Calculated properties

Compound & Space group & System & Functional & Remark & Harmonic average of the effective mass of holes over crystal directions [m_e] \\
\hline
Cs2NaYbCl6 & Fm-3m & +2.4% biaxial strain in the (001) plane & hybrid DFT (HSE06) & doubtful & 1.970 \\